Relaxed structures from a DFT study of Ba on In's site in InAl7N8 (Cm)

They can include metastable forms and reference structures, such as a clean host or a free molecule. Learned potentials proposed many of the starting structures, and made any amorphous part.

A periodic cell (Al56BaIn7N64, charge +3, atomic moments summing to 1.4 μB), relaxed in r2SCAN with forces of up to 0.12 eV/Å left:
128
Lattice="-10.1702 -6.3149 -0.003 10.1702 -6.3149 0.003 0.0301 -6.3149 10.9582" pbc="T T T"
N -2.992 -9.548 0.022
N 1.956 -9.455 0.005
N -8.064 -6.265 0.019
Al -5.11 -6.285 0.03
N -3.135 -6.345 0.029
N -2.912 -3.17 0.02
N 2.002 -3.151 0.016
Al 0.037 -3.098 0.028
Ba -0.31 -11.95 0.391
N 7.297 -6.384 0.559
Al 2.638 -11.063 0.937
Al -2.533 -7.923 0.942
Al -7.669 -7.823 0.942
N -0.622 -8.012 0.978
Al 2.577 -7.904 0.996
N 4.43 -7.79 1.025
N -5.761 -7.729 1.038
N -5.685 -4.802 1.01
Al -2.506 -4.776 0.951
N 4.666 -4.807 1.013
Al 2.602 -4.668 0.978
N -0.612 -4.598 1.012
N -0.541 -1.674 1.047
Al -3.438 -10.97 1.093
Al 7.818 -8.141 1.169
N -3.149 -7.903 2.746
Al 0.015 -7.922 2.749
N 1.945 -11.032 2.757
N -8.232 -7.903 2.781
Al -5.076 -7.869 2.756
N 1.909 -7.92 2.756
Al 5.102 -7.884 2.762
N 7.014 -7.922 2.846
N -3.137 -4.765 2.758
Al -5.048 -4.743 2.754
Al 0.023 -4.719 2.759
N 1.963 -4.714 2.754
Al 0.053 -1.634 2.783
Al -5.195 -11.07 2.91
N -3.26 -11.071 2.898
Al 0.184 -11.047 3.236
N -0.707 -9.502 3.492
N 4.349 -6.353 3.541
N -5.755 -6.302 3.51
N -0.686 -3.175 3.538
Al -2.471 -6.328 3.636
N -0.545 -6.333 3.643
Al -2.512 -12.651 3.7
Al 2.556 -12.658 3.66
N -0.579 -12.646 3.677
Al -7.574 -9.45 3.669
Al -2.609 -9.475 3.676
N 4.531 -9.47 3.653
Al 7.595 -9.515 3.708
N -5.67 -9.445 3.683
Al 2.639 -9.444 3.661
Al 2.471 -6.328 3.673
In -5.071 -12.633 5.494
N -2.962 -12.639 5.513
N 1.927 -12.625 5.487
In -10.132 -9.483 5.485
N -8.035 -9.479 5.484
Al -5.091 -9.469 5.525
N -3.135 -9.482 5.501
N 2.113 -9.46 5.463
Al 5.075 -9.468 5.501
N 7.02 -9.475 5.511
In 0.011 -9.42 5.546
In -5.048 -6.311 5.469
N -2.939 -6.323 5.459
Al -0.005 -6.311 5.51
N 1.936 -6.309 5.507
Al -0.016 -12.654 5.563
Al -2.547 -14.222 6.441
Al 2.56 -14.215 6.409
Al -7.598 -11.054 6.432
Al -2.535 -11.058 6.445
Al 2.55 -11.038 6.405
Al 7.65 -11.039 6.379
N 4.416 -10.933 6.44
Al -2.52 -7.913 6.384
Al 2.555 -7.88 6.439
N -0.674 -14.111 6.475
N -0.654 -11.16 6.48
N -5.719 -10.933 6.498
N -5.743 -8.004 6.461
N 4.431 -8.011 6.478
N -0.652 -7.75 6.521
N -0.651 -4.85 6.478
Al -0.014 -14.174 8.175
N 1.887 -14.21 8.222
N -8.246 -11.062 8.235
Al -5.061 -11.042 8.24
Al -0.01 -11.044 8.226
N 1.887 -11.045 8.205
Al 5.06 -11.031 8.166
N 6.976 -11.01 8.162
N -3.177 -7.956 8.169
Al -5.092 -7.918 8.185
N 1.914 -7.853 8.239
Al 5.081 -7.887 8.207
Al 0.021 -4.782 8.2
N -3.166 -14.237 8.258
N -3.141 -11.038 8.26
Al 0.008 -7.827 8.295
Al 7.625 -12.636 8.805
N 4.367 -9.475 8.925
N -0.661 -12.634 9.017
Al 2.54 -12.615 9.019
N 4.412 -12.626 8.996
N -5.75 -9.465 8.999
N -0.728 -6.278 9.028
Al -2.512 -15.814 9.115
N -0.578 -15.787 9.105
Al 2.555 -15.798 9.075
N -5.641 -12.628 9.144
Al -2.574 -12.639 9.139
Al -2.446 -9.47 9.13
N -0.534 -9.46 9.149
Al 2.478 -9.454 9.088
Al -7.59 -12.622 9.171
N 6.596 -12.695 10.452
Al 0.201 -15.388 10.713
In -5.162 -15.624 10.843
Al 4.62 -12.66 10.854
In -4.982 -9.438 10.937
N 2.312 -12.595 10.953
In 0.118 -12.539 10.954

A periodic cell (Al56BaIn7N64, atomic moments summing to 0.7 μB), relaxed in r2SCAN with forces of up to 0.10 eV/Å left:
128
Lattice="-10.1702 -6.3149 -0.003 10.1702 -6.3149 0.003 0.0301 -6.3149 10.9582" pbc="T T T"
N -2.965 -9.47 0.004
N 1.928 -9.485 0.048
N -7.707 -6.315 0.03
N -3.186 -6.316 0.035
In 0.014 -6.316 0.002
N 2.122 -6.316 0.017
Al 5.065 -6.315 0.049
N 7.034 -6.316 0.015
N -2.964 -3.161 0.004
N 1.928 -3.145 0.048
Al -0.041 -9.459 0.087
Al -5.192 -6.315 0.062
Al -0.041 -3.172 0.087
Al -2.529 -11.034 0.981
Al 2.63 -11.036 0.997
N -0.672 -7.98 1.023
Al -7.541 -7.909 0.994
Al -2.556 -7.885 0.962
Al 2.549 -7.893 0.967
Al 7.642 -7.911 0.984
N 4.428 -7.776 1.025
N 4.428 -4.854 1.024
Al -2.556 -4.746 0.962
N -0.672 -4.651 1.023
Al 2.549 -4.737 0.967
N -0.706 -10.848 1.097
N -5.673 -7.831 1.061
N -5.672 -4.799 1.062
N -0.704 -1.783 1.098
N -3.193 -11.074 2.78
Al 5.109 -11.059 2.796
Al -0.012 -11.025 2.768
N 1.917 -11.035 2.78
N -8.253 -7.911 2.777
Al -5.062 -7.885 2.793
N -3.157 -7.879 2.787
Al -0.014 -7.913 2.76
N 1.906 -7.914 2.773
Al 5.072 -7.874 2.771
N 6.977 -7.87 2.783
Al 10.159 -7.92 2.772
N -3.157 -4.75 2.787
Al 5.072 -4.755 2.77
Al -0.014 -4.718 2.76
N 1.906 -4.717 2.773
N -0.705 -9.463 3.546
N -5.784 -6.315 3.532
N 4.368 -6.315 3.535
N -0.705 -3.167 3.545
Al -2.487 -12.629 3.658
N -0.564 -12.63 3.684
Al 2.495 -12.63 3.664
Al -7.573 -9.474 3.662
N -5.656 -9.479 3.683
Al -2.589 -9.482 3.66
Al 2.597 -9.472 3.665
N 4.514 -9.465 3.686
Al 7.581 -9.463 3.664
Al -2.483 -6.315 3.664
N -0.567 -6.315 3.661
Al 2.483 -6.315 3.657
In 0.035 -15.761 5.47
In -5.057 -12.63 5.478
N -2.949 -12.63 5.493
Al -0.009 -12.63 5.526
N 1.942 -12.63 5.521
In 5.1 -12.629 5.492
N -8.031 -9.476 5.498
Al -5.098 -9.481 5.522
N -3.15 -9.481 5.509
In 0.034 -9.499 5.47
N 2.139 -9.469 5.501
Al 5.072 -9.463 5.526
N 7.02 -9.463 5.512
N -2.957 -6.315 5.496
Al -0.011 -6.315 5.49
N 1.939 -6.315 5.514
Al -2.52 -14.205 6.439
Al 2.557 -14.21 6.448
Al -7.603 -11.055 6.438
Al -2.52 -11.054 6.44
Al 2.556 -11.049 6.448
Al 7.632 -11.04 6.427
Al -2.539 -7.904 6.424
Al 2.567 -7.89 6.441
N -0.656 -7.798 6.439
N -0.656 -4.832 6.439
N -0.642 -14.093 6.511
N -0.642 -11.167 6.512
N -5.73 -10.944 6.502
N 4.429 -10.934 6.496
N -5.741 -8.01 6.493
N 4.44 -8 6.505
Al 10.174 -11.007 8.15
Al 0.004 -7.938 8.146
N -3.147 -14.232 8.245
Al 5.061 -14.243 8.235
Al -5.051 -11.025 8.231
N -3.147 -11.028 8.246
Al 5.061 -11.016 8.235
N 6.963 -11.005 8.227
N -3.207 -7.939 8.224
Al 5.119 -7.919 8.234
Al 0.001 -14.188 8.252
N 1.919 -14.196 8.261
N -8.262 -11.088 8.256
Al 0.001 -11.072 8.253
N 1.918 -11.063 8.261
N 1.908 -7.856 8.26
N -0.877 -6.314 8.621
N -0.704 -12.63 9.012
N -5.795 -9.487 9.008
N 4.375 -9.457 9.01
Al -2.485 -15.791 9.139
Al -7.46 -12.63 9.12
N -5.575 -12.629 9.106
Al 2.604 -12.63 9.148
N 4.53 -12.63 9.148
Al 7.447 -12.63 9.082
Al -2.485 -9.469 9.139
N -0.557 -15.806 9.154
Al 2.492 -15.797 9.157
Al -2.602 -12.63 9.153
N -0.557 -9.454 9.154
Al 2.491 -9.463 9.157
Ba 0.105 -6.316 10.715
In 5.137 -15.768 10.954
In 5.136 -9.492 10.953

A periodic cell (Al56BaIn7N64, charge +2, atomic moments summing to 0.7 μB), relaxed in r2SCAN with forces of up to 0.14 eV/Å left:
128
Lattice="-10.1702 -6.3149 -0.003 10.1702 -6.3149 0.003 0.0301 -6.3149 10.9582" pbc="T T T"
N -3 -9.535 0.03
N 1.955 -9.453 0.004
N -8.054 -6.267 0.016
Al -5.117 -6.285 0.03
N -3.142 -6.347 0.025
N -2.908 -3.184 0.009
N 2.003 -3.161 0.013
Al 0.05 -3.121 0.028
Ba -0.323 -11.969 0.388
N 7.394 -6.418 0.636
Al 2.634 -11.061 0.932
Al -2.546 -7.933 0.943
Al -7.678 -7.83 0.942
Al -2.512 -4.779 0.948
Al -3.437 -11.067 1.008
N -0.634 -8.025 0.98
Al 2.585 -7.883 0.979
N 4.438 -7.76 1.007
N -5.766 -7.727 1.037
N -5.685 -4.792 1.006
N 4.585 -4.789 1.04
Al 2.602 -4.686 0.977
N -0.622 -4.611 1.014
Al 7.853 -8.133 1.129
N -0.491 -1.71 1.053
N -3.157 -7.895 2.748
Al 0.013 -7.925 2.743
N 1.911 -7.918 2.748
Al 5.113 -7.872 2.747
N 1.946 -11.032 2.756
N -8.224 -7.904 2.79
Al -5.083 -7.866 2.756
N 7.023 -7.935 2.832
N -3.14 -4.768 2.757
Al -5.049 -4.738 2.751
Al 0.019 -4.724 2.76
N 1.95 -4.714 2.76
Al 0.061 -1.646 2.785
Al -5.19 -11.051 2.896
N -3.283 -11.05 2.871
Al 0.179 -11.05 3.218
N -0.711 -9.505 3.486
N -5.755 -6.295 3.513
N 4.353 -6.345 3.536
N -0.685 -3.183 3.545
N 4.531 -9.462 3.646
Al -2.475 -6.331 3.635
N -0.549 -6.341 3.642
Al 2.556 -12.657 3.662
Al -2.527 -12.637 3.658
N -0.581 -12.649 3.667
Al -7.575 -9.454 3.673
Al -2.624 -9.481 3.658
Al 7.596 -9.513 3.699
N -5.676 -9.434 3.694
Al 2.64 -9.441 3.655
Al 2.475 -6.325 3.666
In -5.068 -12.631 5.486
N -2.958 -12.638 5.492
N 1.926 -12.627 5.488
In -10.133 -9.487 5.488
N -8.037 -9.478 5.491
Al -5.089 -9.465 5.527
N -3.134 -9.479 5.497
N 2.112 -9.462 5.46
Al 5.078 -9.467 5.497
N 7.021 -9.478 5.505
In 0.006 -9.424 5.536
In -5.047 -6.31 5.474
N -2.94 -6.325 5.458
Al -0.006 -6.315 5.508
N 1.937 -6.312 5.503
Al -0.021 -12.656 5.552
Al -2.548 -14.222 6.432
Al 2.56 -14.213 6.416
Al -7.601 -11.056 6.433
Al -2.537 -11.059 6.434
Al 2.549 -11.04 6.407
Al 7.65 -11.046 6.385
N 4.415 -10.929 6.441
Al -2.521 -7.909 6.397
Al 2.553 -7.883 6.438
N -0.674 -14.111 6.473
N -0.654 -11.163 6.476
N -5.722 -10.934 6.496
N -5.744 -8.002 6.468
N 4.43 -8.009 6.476
N -0.649 -7.755 6.516
N -0.65 -4.856 6.475
N 6.975 -11.01 8.146
N -3.169 -14.237 8.249
Al -0.018 -14.178 8.177
N 1.885 -14.21 8.226
N -8.254 -11.067 8.234
Al -0.01 -11.05 8.223
N 1.888 -11.051 8.206
Al -5.063 -11.041 8.237
N -3.145 -11.043 8.25
Al 5.065 -11.029 8.171
N -3.177 -7.961 8.17
Al -5.087 -7.915 8.195
N 1.911 -7.858 8.239
Al 5.081 -7.892 8.208
Al 0.004 -4.795 8.206
Al -0.003 -7.829 8.296
Al 7.571 -12.643 8.891
N 4.369 -9.473 8.935
N -0.673 -12.637 9.009
Al 2.545 -12.619 9.043
N 4.416 -12.624 9.004
N -5.754 -9.467 9
N -0.748 -6.288 9.026
Al -2.528 -15.824 9.123
N -0.585 -15.79 9.105
Al 2.549 -15.801 9.076
N -5.642 -12.628 9.139
Al -2.582 -12.643 9.134
Al -2.448 -9.473 9.123
N -0.535 -9.469 9.146
Al 2.481 -9.46 9.093
Al -7.592 -12.626 9.169
N 6.62 -12.45 10.5
Al 0.192 -15.404 10.719
In -5.155 -15.639 10.864
Al 4.755 -12.618 10.851
In -4.975 -9.421 10.938
In 0.094 -12.554 10.952
N 2.254 -12.6 10.952

A periodic cell (Al56BaIn7N64, charge +1), relaxed in r2SCAN:
128
Lattice="-10.1702 -6.3149 -0.003 10.1702 -6.3149 0.003 0.0301 -6.3149 10.9582" pbc="T T T"
N -2.951 -9.477 0
N 1.937 -9.481 0.038
N -3.154 -6.315 0.028
N 2.132 -6.315 0.007
Al 5.08 -6.315 0.035
N -2.951 -3.154 0.001
N 1.937 -3.15 0.038
Al -0.008 -9.457 0.053
N -7.897 -6.317 0.068
Al -5.107 -6.315 0.054
Al -0.007 -3.176 0.054
Al -2.527 -11.039 0.972
Al 2.588 -11.032 1.003
N -0.656 -7.998 1.008
Al -7.581 -7.914 1
Al -2.535 -7.893 0.954
Al 2.564 -7.888 0.96
Al 7.641 -7.907 0.977
N -5.708 -7.799 1.027
N 4.445 -7.777 1.012
N 4.445 -4.853 1.012
N -5.709 -4.831 1.028
Al -2.536 -4.738 0.954
Al 2.564 -4.742 0.96
N -0.656 -4.634 1.008
N -0.652 -10.889 1.081
N -0.651 -1.746 1.088
Al -0.003 -7.914 2.75
Al -0.002 -4.716 2.75
Al 0.014 -14.222 2.786
N -3.178 -11.077 2.763
Al 5.096 -11.064 2.773
Al 0.011 -11.036 2.78
N 1.923 -11.03 2.791
N -8.246 -7.915 2.789
Al -5.074 -7.88 2.77
N -3.165 -7.88 2.763
N 1.915 -7.914 2.763
Al 5.081 -7.872 2.761
N 6.992 -7.868 2.766
Al 5.082 -4.757 2.761
N -3.165 -4.75 2.763
N 1.915 -4.716 2.763
N -0.709 -9.47 3.517
N -5.782 -6.315 3.522
N 4.377 -6.315 3.525
N -0.709 -3.16 3.517
Al -2.595 -9.479 3.647
Al -2.488 -6.315 3.643
N -0.568 -6.315 3.634
Al 2.492 -6.315 3.649
Al -2.484 -12.63 3.657
N -0.561 -12.629 3.683
Al 2.504 -12.63 3.67
Al -7.563 -9.481 3.662
N -5.65 -9.479 3.666
Al 2.606 -9.465 3.664
N 4.52 -9.466 3.668
Al 7.574 -9.466 3.65
In 0.038 -15.745 5.441
In 0.037 -9.514 5.441
In -5.055 -12.63 5.471
N -2.946 -12.63 5.487
Al -0.005 -12.629 5.53
N 1.943 -12.63 5.519
In 5.1 -12.63 5.483
N -8.031 -9.479 5.494
Al -5.097 -9.482 5.512
N -3.15 -9.486 5.493
N 2.139 -9.466 5.497
Al 5.073 -9.462 5.514
N 7.02 -9.459 5.496
N -2.959 -6.315 5.474
Al -0.011 -6.315 5.463
N 1.938 -6.315 5.502
Al -2.522 -14.206 6.432
Al 2.561 -14.211 6.441
Al -7.6 -11.06 6.428
Al -2.522 -11.053 6.432
Al 2.561 -11.048 6.44
Al 7.625 -11.039 6.402
Al -2.544 -7.906 6.398
Al 2.57 -7.885 6.43
N -0.66 -7.808 6.395
N -0.66 -4.822 6.396
N -0.642 -14.096 6.506
N -0.643 -11.162 6.506
N -5.729 -10.947 6.499
N 4.431 -10.932 6.484
N -5.739 -8.013 6.482
N 4.441 -7.998 6.501
Al 0.007 -7.949 8.095
Al 0.008 -4.678 8.097
N -3.152 -14.225 8.243
Al 0.011 -14.186 8.243
Al 0.01 -11.072 8.242
Al -5.06 -11.031 8.232
N -3.152 -11.034 8.243
Al 5.063 -11.01 8.222
N 6.965 -10.998 8.207
Al -5.107 -7.934 8.22
N -3.204 -7.946 8.204
Al 5.11 -7.914 8.234
N 1.926 -14.196 8.254
N -8.266 -11.089 8.251
N 1.925 -11.063 8.254
N 1.903 -7.855 8.253
N -0.863 -6.311 8.544
N -0.691 -12.629 9.008
Al 7.443 -12.629 9.028
N -5.789 -9.488 9.004
N 4.381 -9.456 9.007
Al -2.483 -15.789 9.125
N -0.553 -15.815 9.137
Al 2.5 -15.794 9.145
Al -7.495 -12.63 9.122
N -5.611 -12.63 9.143
Al -2.581 -12.63 9.138
Al 2.618 -12.63 9.137
N 4.55 -12.63 9.137
Al -2.484 -9.47 9.126
Al 2.5 -9.465 9.144
N -0.553 -9.442 9.138
Ba -0.01 -6.323 10.599
In -5.033 -15.793 10.948
N 7.104 -12.631 10.944
In -5.033 -9.467 10.949
In 0.053 -12.631 10.954

A periodic cell (Al56BaIn7N64, charge +1, atomic moments summing to 1.5 μB), relaxed in r2SCAN with forces of up to 0.16 eV/Å left:
128
Lattice="-10.1702 -6.3149 -0.003 10.1702 -6.3149 0.003 0.0301 -6.3149 10.9582" pbc="T T T"
N -2.957 -9.476 0.003
N 1.936 -9.476 0.042
N -7.738 -6.303 0.015
Al -5.152 -6.313 0.048
N -3.171 -6.322 0.03
N 2.122 -6.31 0.013
Al 5.055 -6.313 0.045
N 7.039 -6.326 0.024
Al -0.01 -3.253 0.035
N -2.983 -3.174 0.003
N 1.923 -3.137 0.045
Al -0.029 -9.478 0.069
Al -2.519 -11.035 0.975
Al 2.62 -11.026 0.988
N -0.664 -7.999 1.022
Al -7.519 -7.907 0.985
Al -2.546 -7.894 0.96
Al 2.551 -7.889 0.966
Al 7.525 -7.926 0.989
N -5.667 -7.82 1.043
N 4.434 -7.777 1.024
N -5.68 -4.816 1.05
Al -2.566 -4.755 0.963
N 4.429 -4.849 1.022
N -0.677 -4.66 1.023
Al 2.553 -4.74 0.968
N -0.68 -10.899 1.058
N -0.775 -1.915 1.172
Al 0.018 -14.234 2.848
N -3.187 -11.074 2.772
Al 5.101 -11.066 2.79
Al -0.005 -11.021 2.756
N 1.917 -11.031 2.772
N -8.254 -7.903 2.76
Al -5.059 -7.879 2.785
N -3.156 -7.879 2.78
Al -0.007 -7.917 2.758
N 1.91 -7.911 2.771
Al 5.057 -7.877 2.779
N 6.965 -7.875 2.795
N -3.162 -4.754 2.784
Al 5.075 -4.753 2.768
Al -0.008 -4.731 2.761
N 1.905 -4.713 2.769
N -0.706 -9.468 3.535
N -5.787 -6.317 3.53
N 4.368 -6.31 3.533
N -0.714 -3.173 3.537
Al -2.497 -12.626 3.66
N -0.569 -12.63 3.67
Al 2.499 -12.618 3.663
Al -7.568 -9.475 3.659
N -5.655 -9.472 3.674
Al -2.591 -9.48 3.657
Al 2.596 -9.469 3.664
N 4.512 -9.472 3.683
Al 7.563 -9.472 3.672
Al -2.486 -6.318 3.665
N -0.566 -6.319 3.663
Al 2.485 -6.314 3.657
In 0.028 -15.772 5.483
In -5.057 -12.629 5.477
N -2.949 -12.63 5.491
Al -0.008 -12.625 5.526
N 1.941 -12.628 5.513
In 5.099 -12.628 5.49
N -8.038 -9.472 5.489
Al -5.095 -9.479 5.518
N -3.147 -9.478 5.504
In 0.033 -9.495 5.463
N 2.136 -9.467 5.497
Al 5.07 -9.465 5.526
N 7.021 -9.47 5.515
N -2.958 -6.314 5.494
Al -0.008 -6.318 5.497
N 1.939 -6.311 5.511
Al -2.521 -14.207 6.438
Al 2.558 -14.206 6.443
Al -7.603 -11.051 6.432
Al -2.521 -11.052 6.434
Al 2.557 -11.047 6.444
Al 7.629 -11.047 6.435
Al -2.542 -7.902 6.423
Al 2.568 -7.888 6.434
N -0.659 -7.797 6.447
N -0.641 -14.092 6.503
N -0.643 -11.163 6.505
N -5.73 -10.942 6.496
N 4.43 -10.934 6.495
N -5.74 -8.01 6.488
N 4.44 -7.999 6.503
N -0.657 -4.843 6.46
Al 0.014 -7.934 8.145
Al 0.017 -17.32 8.171
N -3.145 -14.235 8.244
Al 0.005 -14.183 8.246
Al 5.063 -14.24 8.231
Al 0.005 -11.075 8.242
Al -5.052 -11.026 8.225
N -3.147 -11.027 8.242
Al 5.064 -11.017 8.234
N 6.968 -11.012 8.234
N -3.2 -7.932 8.227
Al 5.12 -7.917 8.231
N 1.92 -14.191 8.255
N -8.255 -11.079 8.253
N 1.919 -11.059 8.258
N 1.911 -7.855 8.257
N -0.842 -6.309 8.69
N -0.701 -12.626 9.008
N -5.793 -9.485 8.996
N 4.379 -9.457 9.009
Al -2.477 -15.792 9.135
N -0.551 -15.797 9.15
Al 2.495 -15.789 9.148
Al -7.467 -12.62 9.108
N -5.579 -12.628 9.11
Al -2.597 -12.631 9.142
Al 2.606 -12.627 9.141
N 4.534 -12.629 9.148
Al 7.456 -12.629 9.089
Al -2.495 -9.469 9.134
Al 2.501 -9.46 9.143
N -0.559 -9.452 9.157
Ba 0.107 -6.492 10.805
In 5.109 -15.78 10.945
In 5.146 -9.493 10.948
In 0.043 -12.651 10.955

A periodic cell (Al28BaIn3N32, charge +3, net moment 2 μB), relaxed in HSE06 with forces of up to 0.29 eV/Å left:
64
Lattice="-5.0701 6.3149 5.4776 5.0701 6.3149 -5.4776 -5.1002 6.3149 -5.4806" pbc="T T T"
Al 0.06 11.02 -8.197
N -0.693 9.46 -7.465
Al -2.552 9.409 -7.31
Al -2.481 12.626 -7.258
N -0.541 12.616 -7.265
Al -4.856 9.885 -5.722
In -0.005 9.633 -5.565
N -2.656 6.417 -5.465
N -3.113 15.844 -5.455
N 2.139 9.39 -5.437
N -3.071 9.462 -5.436
N -2.942 12.637 -5.442
In -5.044 12.707 -5.42
Al -5.043 15.876 -5.42
Ba -5.297 6.994 -5.136
N 2.254 6.278 -4.935
Al -2.497 14.273 -4.58
Al -2.36 7.959 -4.453
N -5.709 10.893 -4.513
Al -2.474 11.079 -4.523
N -5.732 14.381 -4.495
N -0.36 7.86 -4.417
N -0.623 11.193 -4.414
N -5.605 17.323 -4.439
Al 1.704 7.98 -4.347
Al 0.034 4.802 -2.764
Al -5.067 11.027 -2.763
N -3.16 11.01 -2.774
Al -5.074 14.226 -2.769
N -3.157 14.277 -2.797
N -3.126 4.712 -2.663
N -3.073 7.917 -2.679
N 1.943 4.715 -2.61
Al 0.018 11.115 -2.648
Al -0.05 7.914 -2.521
N 1.874 7.894 -2.542
Al -4.863 7.904 -2.248
Al -2.528 12.654 -2.141
N -5.744 9.451 -1.988
N -5.739 12.622 -1.99
N -0.666 6.297 -1.899
Al -7.63 12.641 -1.902
N -0.698 12.681 -1.939
Al -2.465 3.133 -1.818
N -0.537 3.171 -1.844
Al -2.526 6.26 -1.776
Al -7.652 9.506 -1.794
N -0.559 9.531 -1.763
Al -2.435 9.554 -1.776
N -3.566 12.596 -0.488
Al -5.652 12.636 -0.094
N -3.111 6.294 0.044
N -2.928 9.497 0.034
In -5.022 9.576 0.037
Al -5.051 6.322 0.11
Al -2.499 7.884 0.942
Al -2.498 4.695 0.962
N -5.69 7.838 0.958
Al -7.631 11.076 0.984
N -5.741 11.183 1.036
Al -2.316 10.841 1.17
Al -5.063 7.878 2.705
N -3.17 7.894 2.733
N -3.147 4.733 2.752

A periodic cell (Al28BaIn3N32, charge +1, net moment 2 μB), relaxed in HSE06 with forces of up to 0.10 eV/Å left:
64
Lattice="-5.0701 6.3149 5.4776 5.0701 6.3149 -5.4776 -5.1002 6.3149 -5.4806" pbc="T T T"
Al 0.018 11.008 -8.099
N -0.727 9.439 -7.434
Al -2.615 9.447 -7.282
Al -2.492 12.616 -7.294
N -0.569 12.613 -7.299
Al -2.6 15.772 -7.305
In 0.041 9.432 -5.501
N 2.125 9.458 -5.479
In -5.055 12.584 -5.49
N -2.957 12.612 -5.464
Al -0.013 12.61 -5.453
Al -5.075 15.664 -5.461
Al -0.114 6.295 -5.428
Al -5.111 9.44 -5.409
N -3.148 9.437 -5.443
N -3.151 15.789 -5.443
Al -2.47 7.878 -4.511
Al 2.558 7.888 -4.505
N -5.741 10.932 -4.477
Al -2.537 11.019 -4.537
N -0.655 11.122 -4.52
Al -2.533 14.188 -4.525
N -5.747 14.261 -4.478
N -0.591 7.806 -4.426
N -5.77 8.03 -4.429
N -5.861 16.986 -4.301
Al 0.019 10.976 -2.822
N -3.157 4.707 -2.723
Al 0.008 4.732 -2.674
N 1.904 4.734 -2.667
Al -5.09 7.911 -2.736
N -3.164 7.892 -2.715
Al 0.023 7.85 -2.699
N 1.919 7.858 -2.687
Al -5.085 10.991 -2.749
N -3.185 10.982 -2.733
Al -5.084 14.215 -2.747
N -3.19 14.239 -2.732
N -0.846 12.616 -2.283
N -5.794 9.464 -1.95
N -0.703 6.301 -1.947
N -5.565 12.608 -1.861
Al -2.753 12.609 -1.869
Al -2.477 3.136 -1.823
N -0.559 3.123 -1.799
Al -2.588 6.308 -1.824
Al -2.493 9.445 -1.828
N -0.559 9.476 -1.798
Al -7.471 12.611 -1.842
Ba 0.045 12.437 -0.129
N -3.142 6.29 0.025
In -5.05 9.436 -0.04
N -2.959 9.431 0.004
N -7.72 12.608 0.002
N -3.121 12.599 0.02
Al -2.51 4.716 0.944
Al -2.524 7.857 0.948
N -5.726 7.766 0.985
Al -7.496 11.028 0.972
Al -2.661 11.004 0.988
N -5.63 11.089 1.053
Al -5.047 7.935 2.69
N -3.159 4.747 2.769
N -3.152 7.845 2.775

A periodic cell (Al28BaIn3N32, charge -1), relaxed in HSE06 with forces of up to 0.33 eV/Å left:
64
Lattice="-5.0701 6.3149 5.4776 5.0701 6.3149 -5.4776 -5.1002 6.3149 -5.4806" pbc="T T T"
Al -0.071 10.992 -8.187
N -0.756 9.424 -7.405
Al -2.64 9.45 -7.291
Al -2.512 12.63 -7.295
N -0.596 12.63 -7.306
Al -2.64 15.81 -7.29
In 0.027 9.465 -5.503
N 2.103 9.494 -5.485
In -5.076 12.63 -5.495
N -2.977 12.63 -5.463
Al -0.049 12.63 -5.461
Al -0.222 6.315 -5.427
N 1.901 6.315 -5.449
N -3.185 9.446 -5.437
Al -5.162 9.485 -5.407
Al -5.162 15.774 -5.407
N -3.185 15.814 -5.437
Al -2.447 7.915 -4.499
Al 2.496 7.906 -4.505
N -5.769 10.981 -4.478
Al -2.548 11.044 -4.528
N -0.675 11.137 -4.534
Al -2.548 14.216 -4.528
N -5.769 14.278 -4.479
N -0.588 7.85 -4.397
N -5.862 8.155 -4.363
N -5.862 17.105 -4.363
Al -0.065 11.082 -2.781
N -3.2 4.723 -2.725
Al 0.003 4.74 -2.672
N 1.893 4.749 -2.66
N -3.2 7.906 -2.725
Al 0.003 7.889 -2.672
N 1.893 7.881 -2.66
Al -5.142 7.953 -2.71
Al -5.095 11.026 -2.75
N -3.206 10.995 -2.736
Al -5.095 14.234 -2.75
N -3.206 14.264 -2.736
N -0.861 12.63 -2.195
N -0.733 6.315 -1.952
N -5.826 9.52 -1.927
Al -7.486 12.63 -1.87
N -5.589 12.63 -1.893
Al -2.668 12.63 -1.854
N -0.585 3.136 -1.8
Al -2.504 3.158 -1.829
Al -2.627 6.315 -1.832
Al -2.504 9.471 -1.829
N -0.585 9.493 -1.8
Ba -9.997 12.63 -0.054
N -3.169 6.315 0.019
In -5.043 9.479 -0.025
N -2.967 9.45 -0.008
N -7.546 12.63 -0.006
Al -2.542 4.742 0.949
N -5.745 7.807 0.944
Al -2.542 7.887 0.949
Al -7.517 11.03 0.979
Al -2.574 11.039 0.973
N -5.658 11.094 1.08
Al -5.135 7.862 2.697
N -3.193 4.773 2.764
N -3.193 7.856 2.764
